DFT results

amorphous InGaZnO4 with 6.9 OH per nm², surface Ga atom (bonded to 3 O, and to O of the adsorbate; 1.5 Å below the adsorbate-free surface's top heavy atom) beside the adsorbed product of the step O-Ta(NtBu)(NEt2)2* + H2O → O-Ta(NtBu)(NEt2)(OH)* + HNEt2 (earlier: Ta(NtBu)(NEt2)3 binds at O-H and loses NEt2 as HNEt2), coverage 0.86 per nm² by r2SCAN+rVV10 (remark: one small patch, and a learned potential made the glass; the surface is metastable, as it has a lower form; the product may have lower forms) -> smallest bond length d(Ga–O) 1.81 Å, d_max(Ga–O) 1.87 Å, Ga(surface)-O(adsorbate) bond distance 1.93 Å